Calculated properties

hafnium gallium nitride (Hf2GaN) [R3m], at 5 GPa
functional: LDA
theoretical band gap: 0.00 eV

B11 TiAu [P4/nmm]
functional: HSE03
density of states within about 0.2 eV of the Fermi level: 0.431 states/eV per atom
mean Fermi velocity: 4.986 10⁵ m/s

CsLi2TeBr [I4mm]
functional: GGA-PBEsol
remark: without LO-TO splitting
highest zone-center phonon: 366 cm⁻¹

SrZnAsI [R-3m]
functional: r2SCAN+rVV10
theoretical smallest direct gap: 0.772 eV

NiAu intermetallic [P4/nmm], at 4 GPa
functional: rMS-RPBEl
magnetic moment: 0.31 μB per atom

cesium sodium mercury selenide (CsNaHgSe2) [I-4m2]
functional: r²SCAN
volume: 30.9 Å³ per atom

NbTiMo4 intermetallic [Cmm2]
functional: r²SCAN
volume: 16.0 Å³ per atom

Lu2PdAg intermetallic [P4/mmm]
functional: HSE06
remark: without LO-TO splitting
highest zone-center phonon: 125 cm⁻¹

AcCuOTe [P4/nmm]
functional: r2SCAN+D3(BJ)-ATM
volume: 21.5 Å³ per atom

Al1 K1 Se1 Te1 [I212121], +1.2% uniaxial deformation along [010]
functional: GGA-PBEsol
remark: without LO-TO splitting
highest zone-center phonon: 371 cm⁻¹

Al7 As1 P4 Sb2 [P1]
functional: GGA-PBEsol
hole mass (harmonic mean over directions): 0.361 m_e
shear modulus (Hill average): 39.02 GPa
Young's modulus (Hill average): 99.42 GPa
highest zone-centre vibration of the computed cell: 421.3 cm⁻¹
energy of mixing from Al7P4Sb3 and Al7P4As3 in the R3 structure: 4.432 meV/atom
Poisson's ratio (Hill average): 0.274

magnesium aluminum selenide (MgAl2Se4) [I422]
functional: PET-OMat-S+D3(BJ) (machine-learned potential)
volume: 22.6 Å³ per atom

ThCr2Si2-type BaRh2As2 [I4/mmm]
functional: HSE06
theoretical band gap: 0.00 eV

NbAl7 intermetallic [P2/m]
functional: PET-OMAD-S (machine-learned potential)
shear modulus (Hill average): 49.84 GPa
Young's modulus (Hill average): 128.1 GPa
Poisson's ratio (Hill average): 0.285
longitudinal speed of sound in a polycrystal: 6.767 km/s
transverse speed of sound in a polycrystal: 3.709 km/s
elastic Debye temperature: 487.1 K

Ga5PAs4 [I-4m2], +0.8% biaxial strain in the (001) plane
functional: TM
remark: doubtful: the cell may not be fully relaxed
volume: 22.2 Å³ per atom

ordered Mg0.5Zn0.5S [I-42d], +3% uniaxial deformation along [110]
functional: vdW-DF-cx
energy relative to the unstrained cell: 3.504 meV/atom
uniaxial stress, positive in tension: 1.642 GPa

Mo3S2Se4 [P-3m1]
functional: r2SCAN+rVV10
density: 6.279 g/cm³
mean distance to the nearest neighbour: 2.503 Å
lattice constant a: 3.276 Å
lattice constant c: 19.00 Å
mean distance from the Mo site to its 6 nearest neighbours: 2.503 Å

ordered TiSi0.5Ge1.5 [C2]
functional: MACE-MPA-0 (machine-learned potential)
formation energy: -0.44 eV per atom

molybdenum gallium carbide (Mo2GaC) [R3m]
functional: GGA-PBEsol
bulk modulus: 214 GPa

Bi1 Ca4 I1 Se2 [I4/mmm]
functional: LDA
formation energy: -1.69 eV per atom

MgHgZn2Te4 [P3m1]
functional: HSE06
remark: without LO-TO splitting
highest zone-center phonon: 271 cm⁻¹

Cd1 Hg2 S3 Te1 Zn1 [Amm2]
functional: HSE06
theoretical band gap: 0.91 eV

Fe2CoPt6Ni3 intermetallic [C2/m]
functional: GGA-PBEsol
volume: 13.1 Å³ per atom

Ag2Zn intermetallic [I4/mmm], ε_biax = +2.4% in the (100) plane, all other strains zero
functional: MACE-MPA-0 (machine-learned potential)
remark: without LO-TO splitting
highest zone-center phonon: 132 cm⁻¹

C3FN [P21/m]
functional: HSE06+D3
mean distance from the F site to its first shell of neighbours: 1.261 Å

Y2PtCu intermetallic [Amm2]
functional: PET-OMat-S (machine-learned potential)
shear modulus (Hill average): 25.89 GPa
Young's modulus (Hill average): 70.37 GPa
Poisson's ratio (Hill average): 0.359
longitudinal speed of sound in a polycrystal: 3.783 km/s
transverse speed of sound in a polycrystal: 1.775 km/s
elastic Debye temperature: 212.2 K

ordered Hf0.5Zr1.5Hg [P4mm]
functional: r²SCAN
density of states within about 0.2 eV of the Fermi level: 0.843 states/eV per atom

Al2 As2 Ga3 Sb3 [R3m]
functional: GGA-PBEsol
remark: without LO-TO splitting
highest zone-center phonon: 348 cm⁻¹

As3 Ga3 N1 Sb1 [Pmm2], fixed Ga3AlNAs3 cell
functional: r²SCAN
lowest optical phonon at the zone centre (negative if imaginary): -68.71 cm⁻¹

zinc-blende indium monobismuthide
functional: LDA
remark: doubtful: it includes the strain energy of another functional's geometry
energy relative to the P4/nmm structure: 36.84 meV/atom

Cr8MgGa intermetallic [P-1]
functional: GGA-PBEsol
longitudinal speed of sound in a polycrystal: 6.938 km/s
transverse speed of sound in a polycrystal: 3.649 km/s
elastic Debye temperature: 532.0 K

strontium cadmium lead telluride (Sr2CdPbTe4) [P2/m]
functional: GGA-PBEsol
elastic Debye temperature: 182.2 K